Simulation summary

According to HSE06 on r²SCAN geometries, a Ga atom (bonded to 5 O at 1.83 to 2.14 Å) in non-crystalline In–Ga–Zn oxide with [In]:[Ga]:[Zn] = 1:2:1 (defect-free, quenched sample 4) (remark: such values missed their lab check; a learned potential made the glass) has a ⁷¹Ga C_Q of -26.1 MHz.
At the HSE06 on r²SCAN geometries level, a Ga atom (bonded to 5 O; 3.56 Å from the defect) at interstitial H (charge +1; as a hydroxyl; nearest metals Ga at 2.3 Å, Zn at 2.5 Å, Ga at 2.5 Å, Ga at 2.5 Å and Zn at 2.8 Å) in non-crystalline In–Ga–Zn oxide with [In]:[Ga]:[Zn] = 1:4:1 (remark: such values missed their lab check; a learned potential made the glass) shows a ⁷¹Ga C_Q of -14.4 MHz.